Relaxed structures from a DFT study of S on Sb's site at the Al core of the 30° Shockley partial in AlSb (F-43m)

They can include metastable forms and reference structures, such as a clean host or a free molecule. Learned potentials proposed many of the starting structures, and made any amorphous part.

The defect in the perfect supercell (Al288SSb287, charge +1), relaxed in r2SCAN:
576
Lattice="22.7057 -21.4071 0 22.7057 21.4071 0 0 0 17.4789" pbc="T T T"
Sb 22.705 -18.734 0.001
Al 25.229 -17.842 0.001
Sb 17.66 -15.166 0.001
Sb 25.23 -15.165 0
Al 20.183 -14.273 0.002
Al 27.753 -14.274 0.002
Sb 12.615 -11.597 0.002
Sb 20.183 -11.597 0.002
Sb 27.75 -11.598 0
Al 15.137 -10.704 0.002
Al 22.706 -10.705 0.002
Al 30.269 -10.712 0.009
Sb 15.138 -8.028 0.002
Sb 22.711 -8.029 0.003
Al 10.091 -7.138 0.002
Al 17.661 -7.135 0.002
Al 25.232 -7.135 0.004
Sb 10.09 -4.461 0.002
Sb 17.659 -4.458 0.002
Sb 25.227 -4.461 0.002
Sb 40.355 -4.464 0.003
Al 5.045 -3.57 0.001
Al 12.613 -3.569 0.002
Al 20.181 -3.568 0.003
Al 27.746 -3.566 0.002
Al 35.324 -3.563 0.009
Sb 5.045 -0.892 0.001
Sb 12.613 -0.891 0.002
Sb 20.181 -0.892 0.003
Sb 27.75 -0.894 0.002
Sb 35.32 -0.893 0.001
Sb 42.884 -0.897 0.001
Al 7.568 0 0.001
Al 15.134 0.003 0.002
Al 22.704 -0.001 0.003
Al 30.274 -0.007 0.004
Al 37.844 -0.004 0.002
Sb 7.569 2.679 0.001
Sb 15.133 2.683 0.002
Sb 22.705 2.674 0.003
Sb 30.276 2.668 0.003
Sb 37.843 2.671 0.001
Al 10.09 3.57 0
Al 17.659 3.566 0.002
Al 25.228 3.565 0.003
Al 32.797 3.565 0.003
Al 40.366 3.565 0.001
Sb 17.66 6.243 0.003
Sb 25.228 6.241 0.003
Sb 32.797 6.24 0.002
Sb 10.089 6.252 0.003
Al 20.184 7.132 0.003
Al 27.753 7.13 0.003
Al 35.32 7.134 0.002
Sb 20.182 9.809 0.003
Sb 27.751 9.806 0.002
Al 15.143 10.697 0.002
Al 22.706 10.701 0.002
Al 30.274 10.7 0.002
Sb 22.697 13.377 0.001
Sb 30.272 13.377 0.002
Al 25.224 14.268 0.002
Sb 25.226 16.945 0.002
Al 20.18 17.836 0
Al 22.704 21.404 0.001
Sb 34.068 -8.037 2.135
Al 21.446 -17.84 2.186
Sb 21.447 -15.164 2.186
Sb 29.01 -15.167 2.188
Al 16.399 -14.273 2.186
Al 23.969 -14.272 2.186
Sb 16.399 -11.597 2.187
Sb 23.971 -11.595 2.186
Sb 31.533 -11.6 2.189
Al 11.353 -10.705 2.187
Al 18.922 -10.703 2.187
Al 26.492 -10.705 2.187
Sb 11.352 -8.029 2.188
Sb 18.925 -8.027 2.188
Sb 26.525 -8.029 2.172
Al 13.876 -7.137 2.188
Al 21.448 -7.136 2.188
Al 29.054 -7.135 2.172
Al 36.583 -7.13 2.196
Sb 6.305 -4.462 2.186
Sb 13.875 -4.46 2.187
Sb 21.445 -4.46 2.188
Sb 29.018 -4.465 2.179
Sb 36.583 -4.459 2.189
Al 8.828 -3.569 2.186
Al 16.397 -3.566 2.188
Al 23.966 -3.568 2.188
Al 31.547 -3.61 2.172
Al 39.106 -3.564 2.191
Sb 1.258 -0.896 2.186
Sb 8.828 -0.892 2.186
Sb 16.396 -0.889 2.187
Sb 23.966 -0.893 2.188
Sb 31.547 -0.927 2.172
Sb 39.105 -0.891 2.188
Al 3.782 -0.004 2.186
Al 11.351 0.001 2.185
Al 18.92 -0.001 2.188
Al 26.488 -0.002 2.188
Al 34.059 -0.005 2.187
Al 41.629 0 2.187
Sb 3.782 2.673 2.186
Sb 11.35 2.681 2.185
Sb 18.919 2.676 2.188
Sb 26.49 2.673 2.188
Sb 34.059 2.67 2.186
Sb 41.628 2.675 2.186
Al 6.305 3.563 2.187
Al 13.867 3.587 2.177
Al 21.443 3.566 2.188
Al 29.014 3.561 2.188
Al 36.582 3.564 2.186
Sb 21.443 6.242 2.188
Sb 29.014 6.237 2.188
Sb 36.582 6.24 2.186
Sb 13.861 6.274 2.17
Al 8.824 7.13 2.191
Al 16.394 7.135 2.184
Al 23.967 7.133 2.188
Al 31.536 7.133 2.187
Sb 16.395 9.812 2.188
Sb 23.965 9.809 2.188
Sb 31.535 9.808 2.187
Al 11.346 10.698 2.196
Al 18.919 10.704 2.184
Al 26.49 10.698 2.188
Sb 18.886 13.379 2.17
Sb 26.485 13.375 2.187
Al 21.422 14.269 2.177
Al 29.01 14.268 2.187
Sb 21.437 16.944 2.185
Al 23.963 17.835 2.185
Sb 22.705 -18.733 4.371
Al 25.228 -17.843 4.371
Sb 17.662 -15.163 4.371
Sb 25.227 -15.166 4.372
Al 20.185 -14.271 4.371
Al 27.748 -14.277 4.373
Sb 12.615 -11.598 4.372
Sb 20.186 -11.595 4.371
Sb 27.75 -11.6 4.372
Al 15.138 -10.704 4.372
Al 22.709 -10.704 4.371
Al 30.27 -10.711 4.375
Sb 15.14 -8.028 4.373
Sb 22.724 -8.028 4.367
Sb 30.281 -8.035 4.369
Al 10.089 -7.138 4.372
Al 17.664 -7.134 4.374
Al 25.25 -7.138 4.362
Al 32.793 -7.135 4.351
Sb 10.089 -4.461 4.371
Sb 17.659 -4.457 4.373
Sb 25.235 -4.464 4.369
Sb 32.805 -4.466 4.37
Sb 40.365 -4.46 4.373
Al 5.042 -3.572 4.371
Al 12.612 -3.568 4.371
Al 20.183 -3.568 4.373
Al 27.755 -3.572 4.37
Al 35.324 -3.564 4.375
Sb 5.042 -0.896 4.371
Sb 12.611 -0.89 4.371
Sb 20.182 -0.892 4.373
Sb 27.756 -0.899 4.369
Sb 35.323 -0.892 4.372
Sb 42.888 -0.893 4.372
Al 0.001 -0.002 4.371
Al 7.566 -0.004 4.371
Al 15.131 0.009 4.368
Al 22.705 -0.002 4.374
Al 30.283 -0.022 4.362
Al 37.846 0.003 4.373
Sb 7.566 2.672 4.372
Sb 15.128 2.689 4.365
Sb 22.705 2.674 4.374
Sb 30.28 2.656 4.367
Sb 37.845 2.676 4.372
Al 10.087 3.564 4.372
Al 17.655 3.569 4.371
Al 25.228 3.564 4.373
Al 32.798 3.563 4.371
Al 40.368 3.569 4.371
Sb 10.088 6.241 4.373
Sb 17.654 6.245 4.37
Sb 25.227 6.24 4.373
Sb 32.798 6.239 4.371
Al 12.608 7.136 4.371
Al 20.179 7.136 4.37
Al 27.753 7.128 4.374
Al 35.321 7.133 4.371
Sb 12.612 9.813 4.375
Sb 20.177 9.812 4.37
Sb 27.75 9.805 4.373
Al 15.135 10.702 4.373
Al 22.702 10.702 4.37
Al 30.273 10.7 4.372
Sb 15.133 13.377 4.375
Sb 22.689 13.378 4.364
Sb 30.27 13.376 4.373
Al 17.656 14.274 4.371
Al 25.217 14.267 4.368
Sb 25.224 16.943 4.37
Al 20.184 17.84 4.372
Al 21.445 -17.84 6.556
Sb 21.444 -15.164 6.556
Sb 29.01 -15.168 6.556
Al 16.401 -14.271 6.556
Al 23.967 -14.273 6.556
Sb 16.402 -11.595 6.556
Sb 23.968 -11.597 6.556
Sb 31.534 -11.601 6.557
Al 11.353 -10.706 6.556
Al 18.925 -10.702 6.556
Al 26.489 -10.707 6.556
Al 34.051 -10.703 6.557
Sb 11.352 -8.03 6.556
Sb 18.934 -8.026 6.556
Sb 26.499 -8.031 6.557
Sb 34.055 -8.027 6.557
Al 13.876 -7.136 6.556
Al 21.462 -7.137 6.557
Al 29.017 -7.136 6.557
Al 36.576 -7.132 6.557
Sb 6.302 -4.464 6.556
Sb 13.874 -4.458 6.556
Sb 21.449 -4.461 6.557
Sb 29.016 -4.464 6.557
Sb 36.584 -4.459 6.557
Al 8.826 -3.572 6.556
Al 16.395 -3.561 6.557
Al 23.972 -3.572 6.557
Al 31.536 -3.575 6.557
Al 39.107 -3.564 6.557
Sb 1.26 -0.895 6.556
Sb 8.826 -0.895 6.556
Sb 16.392 -0.882 6.557
Sb 23.971 -0.897 6.557
Sb 31.542 -0.902 6.557
Sb 39.106 -0.891 6.556
Al 3.783 -0.004 6.556
Al 11.349 -0.002 6.556
Al 18.918 0.001 6.557
Al 26.494 -0.007 6.557
Al 34.061 0 6.557
Al 41.629 0.001 6.556
Sb 3.782 2.672 6.556
Sb 11.349 2.675 6.557
Sb 18.916 2.678 6.557
Sb 26.493 2.669 6.557
Sb 34.061 2.674 6.557
Sb 41.628 2.676 6.556
Al 29.02 3.549 6.557
Al 6.304 3.562 6.556
Al 13.871 3.57 6.557
Al 21.44 3.568 6.557
Al 36.583 3.568 6.557
Sb 13.871 6.247 6.557
Sb 21.439 6.245 6.557
Sb 29.016 6.228 6.557
Sb 36.584 6.243 6.556
Al 8.825 7.129 6.557
Al 16.395 7.134 6.557
Al 23.964 7.134 6.557
Al 31.536 7.13 6.557
Sb 16.396 9.811 6.557
Sb 23.962 9.81 6.557
Sb 31.535 9.807 6.556
Al 18.92 10.703 6.557
Al 26.487 10.699 6.557
Sb 18.915 13.379 6.557
Sb 26.477 13.376 6.557
Al 21.439 14.27 6.557
Al 29.004 14.267 6.556
Sb 21.442 16.945 6.557
Al 23.966 17.837 6.556
Sb 22.705 -18.733 8.741
Al 25.228 -17.843 8.741
Sb 17.662 -15.163 8.742
Sb 25.227 -15.166 8.741
Al 20.185 -14.271 8.742
Al 27.748 -14.277 8.74
Sb 12.615 -11.598 8.741
Sb 20.186 -11.595 8.742
Sb 27.75 -11.6 8.741
Al 15.138 -10.704 8.741
Al 22.709 -10.704 8.742
Al 30.27 -10.711 8.738
Sb 15.14 -8.028 8.74
Sb 22.724 -8.028 8.746
Sb 30.28 -8.035 8.744
Al 10.089 -7.138 8.741
Al 17.664 -7.134 8.739
Sb 10.089 -4.461 8.741
Sb 17.659 -4.457 8.74
Sb 25.234 -4.464 8.745
Sb 32.805 -4.466 8.744
Sb 40.365 -4.46 8.741
Al 5.042 -3.572 8.742
Al 12.612 -3.568 8.742
Al 20.183 -3.568 8.74
Al 27.755 -3.572 8.743
Al 35.324 -3.564 8.739
Sb 5.042 -0.896 8.742
Sb 12.611 -0.89 8.742
Sb 20.182 -0.892 8.74
Sb 27.756 -0.899 8.745
Sb 35.323 -0.891 8.741
Sb 42.888 -0.893 8.741
Al 0.001 -0.002 8.741
Al 7.566 -0.005 8.742
Al 15.131 0.009 8.745
Al 22.705 -0.002 8.739
Al 37.846 0.003 8.74
Sb 7.566 2.672 8.741
Sb 15.128 2.689 8.748
Sb 22.705 2.674 8.74
Sb 30.28 2.656 8.746
Sb 37.845 2.676 8.741
Al 10.087 3.564 8.741
Al 17.655 3.569 8.743
Al 25.228 3.564 8.74
Al 32.798 3.563 8.742
Al 40.368 3.569 8.742
Sb 10.088 6.241 8.741
Sb 17.654 6.245 8.743
Sb 25.228 6.24 8.74
Sb 32.798 6.239 8.742
Al 12.608 7.136 8.742
Al 20.179 7.136 8.743
Al 27.753 7.128 8.739
Al 35.321 7.133 8.742
Sb 12.612 9.813 8.739
Sb 20.177 9.812 8.743
Sb 27.75 9.805 8.74
Al 15.135 10.702 8.74
Al 22.702 10.702 8.743
Al 30.273 10.7 8.741
Sb 15.133 13.377 8.739
Sb 22.688 13.378 8.749
Sb 30.27 13.376 8.74
Al 17.656 14.274 8.742
Al 25.217 14.267 8.745
Sb 25.224 16.943 8.742
Al 20.184 17.84 8.741
Al 25.25 -7.138 8.751
Al 32.793 -7.135 8.764
Al 30.283 -0.023 8.751
Al 21.446 -17.84 10.927
Sb 21.447 -15.164 10.927
Sb 29.01 -15.167 10.925
Al 16.399 -14.273 10.927
Al 23.97 -14.272 10.927
Sb 16.399 -11.597 10.926
Sb 23.971 -11.595 10.927
Sb 31.533 -11.6 10.924
Al 11.353 -10.705 10.926
Al 18.922 -10.703 10.926
Al 26.493 -10.705 10.926
Sb 11.352 -8.029 10.925
Sb 18.925 -8.027 10.925
Sb 26.525 -8.029 10.942
Al 13.876 -7.137 10.925
Al 21.448 -7.136 10.925
Al 29.055 -7.134 10.942
Al 36.583 -7.13 10.918
Sb 6.305 -4.462 10.926
Sb 13.875 -4.46 10.926
Sb 21.445 -4.461 10.926
Sb 29.018 -4.465 10.934
Sb 36.583 -4.459 10.924
Al 8.828 -3.569 10.927
Al 16.397 -3.566 10.925
Al 23.966 -3.568 10.925
Al 31.547 -3.61 10.942
Al 39.106 -3.564 10.922
Sb 1.258 -0.896 10.927
Sb 8.828 -0.892 10.927
Sb 16.396 -0.889 10.926
Sb 23.966 -0.893 10.926
Sb 31.547 -0.927 10.942
Sb 39.105 -0.891 10.925
Al 3.782 -0.004 10.927
Al 11.351 0.001 10.928
Al 18.92 -0.001 10.925
Al 26.488 -0.002 10.925
Al 34.059 -0.005 10.926
Al 41.629 0 10.926
Sb 3.782 2.673 10.927
Sb 11.35 2.681 10.928
Sb 18.919 2.676 10.926
Sb 26.49 2.673 10.926
Sb 34.059 2.67 10.927
Sb 41.628 2.675 10.927
Al 6.305 3.563 10.926
Al 13.867 3.587 10.936
Al 21.443 3.566 10.925
Al 29.014 3.561 10.925
Al 36.582 3.564 10.927
Sb 21.443 6.242 10.925
Sb 29.014 6.237 10.925
Sb 36.582 6.24 10.927
Sb 13.861 6.274 10.944
Al 8.824 7.13 10.922
Al 16.394 7.135 10.93
Al 23.967 7.132 10.925
Al 31.536 7.132 10.926
Sb 16.395 9.812 10.925
Sb 23.965 9.809 10.926
Sb 31.535 9.808 10.926
Al 11.346 10.698 10.918
Al 18.919 10.704 10.93
Al 26.49 10.698 10.926
Sb 18.886 13.379 10.944
Sb 26.485 13.375 10.926
Al 21.422 14.269 10.936
Al 29.01 14.268 10.926
Sb 21.437 16.944 10.928
Al 23.963 17.835 10.928
Sb 34.068 -8.037 10.979
Sb 22.705 -18.734 13.112
Al 25.229 -17.841 13.112
Sb 17.66 -15.166 13.111
Sb 25.23 -15.165 13.112
Al 20.183 -14.273 13.111
Al 27.753 -14.274 13.111
Sb 12.615 -11.597 13.111
Sb 20.183 -11.597 13.111
Sb 27.75 -11.598 13.113
Al 15.137 -10.704 13.111
Al 22.706 -10.705 13.111
Al 30.268 -10.712 13.104
Sb 15.138 -8.028 13.111
Sb 22.711 -8.029 13.11
Al 10.091 -7.138 13.111
Al 17.662 -7.135 13.111
Al 25.232 -7.135 13.11
Sb 10.09 -4.461 13.111
Sb 17.659 -4.458 13.111
Sb 25.227 -4.461 13.111
Sb 40.355 -4.464 13.111
Al 5.045 -3.57 13.111
Al 12.613 -3.569 13.111
Al 20.181 -3.568 13.111
Al 27.746 -3.566 13.112
Al 35.324 -3.563 13.104
Sb 5.045 -0.892 13.111
Sb 12.613 -0.891 13.111
Sb 20.181 -0.892 13.111
Sb 27.75 -0.894 13.111
Sb 35.32 -0.893 13.113
Sb 42.884 -0.897 13.112
Al 7.568 0 13.112
Al 15.134 0.003 13.111
Al 22.704 -0.001 13.111
Al 30.274 -0.007 13.11
Al 37.844 -0.004 13.111
Sb 7.569 2.679 13.112
Sb 15.133 2.683 13.112
Sb 22.705 2.674 13.111
Sb 30.276 2.668 13.11
Sb 37.843 2.671 13.112
Al 10.09 3.57 13.113
Al 17.659 3.566 13.111
Al 25.228 3.565 13.111
Al 32.797 3.565 13.111
Al 40.366 3.565 13.111
Sb 17.66 6.243 13.111
Sb 25.228 6.241 13.111
Sb 32.797 6.24 13.111
Sb 10.089 6.252 13.111
Al 20.184 7.132 13.111
Al 27.753 7.13 13.111
Al 35.32 7.134 13.111
Al 12.597 7.168 13.137
Sb 20.182 9.809 13.111
Sb 27.751 9.806 13.111
Sb 12.599 9.875 13.133
Al 15.143 10.697 13.112
Al 22.706 10.701 13.111
Al 30.274 10.7 13.111
Sb 15.071 13.37 13.133
Sb 22.697 13.377 13.112
Sb 30.272 13.377 13.111
Al 17.622 14.274 13.137
Al 25.224 14.268 13.111
Sb 25.226 16.945 13.111
Al 20.18 17.836 13.113
Al 22.704 21.404 13.112
Sb 30.325 -8.039 13.154
Al 32.862 -7.184 13.219
Sb 32.823 -4.507 13.154
Al 21.439 -17.848 15.296
Sb 21.441 -15.17 15.296
Sb 29.034 -15.137 15.296
Al 16.399 -14.272 15.296
Al 23.964 -14.277 15.296
Sb 16.399 -11.597 15.296
Sb 23.965 -11.6 15.296
Sb 31.561 -11.534 15.296
Al 11.353 -10.706 15.296
Al 18.922 -10.704 15.296
Al 26.486 -10.707 15.296
Al 34.056 -10.562 15.296
Sb 11.352 -8.029 15.296
Sb 18.924 -8.027 15.296
Sb 26.491 -8.032 15.296
S 34.057 -8.028 15.297
Al 36.446 -7.184 15.296
Al 13.876 -7.137 15.296
Al 21.448 -7.136 15.296
Al 29.005 -7.132 15.296
Sb 6.305 -4.462 15.296
Sb 13.875 -4.46 15.296
Sb 21.443 -4.46 15.296
Sb 29.01 -4.46 15.296
Sb 36.531 -4.507 15.296
Al 8.829 -3.57 15.296
Al 16.397 -3.566 15.296
Al 23.964 -3.568 15.296
Al 31.527 -3.565 15.296
Al 39.083 -3.607 15.296
Sb 1.264 -0.89 15.296
Sb 8.829 -0.893 15.296
Sb 16.396 -0.888 15.296
Sb 23.965 -0.893 15.296
Sb 31.538 -0.895 15.296
Sb 39.084 -0.924 15.296
Al 3.788 0.005 15.296
Al 11.351 -0.001 15.296
Al 18.92 -0.001 15.296
Al 26.487 -0.001 15.296
Al 34.059 0.001 15.296
Al 41.614 -0.019 15.296
Sb 3.793 2.685 15.296
Sb 11.351 2.678 15.296
Sb 18.92 2.675 15.296
Sb 26.49 2.673 15.296
Sb 34.059 2.674 15.296
Sb 41.62 2.661 15.296
Al 6.317 3.584 15.296
Al 13.871 3.572 15.296
Al 21.444 3.565 15.296
Al 29.014 3.561 15.296
Al 36.582 3.566 15.296
Sb 21.444 6.242 15.296
Sb 29.014 6.237 15.296
Sb 36.582 6.242 15.296
Sb 13.874 6.255 15.296
Al 16.402 7.132 15.296
Al 23.968 7.132 15.296
Al 31.536 7.133 15.296
Al 8.858 7.166 15.296
Sb 16.4 9.809 15.296
Sb 23.966 9.808 15.296
Sb 31.536 9.808 15.296
Al 18.925 10.699 15.296
Al 26.491 10.699 15.296
Sb 18.91 13.375 15.296
Sb 26.486 13.375 15.296
Al 21.439 14.272 15.296
Al 29.01 14.268 15.296
Sb 21.442 16.946 15.296
Al 23.969 17.84 15.296
Sb 30.325 -8.039 17.439
Al 32.862 -7.184 17.374
Sb 32.823 -4.507 17.439
Al 12.597 7.168 17.456
Sb 12.599 9.875 17.46
Sb 15.071 13.37 17.46
Al 17.622 14.274 17.456
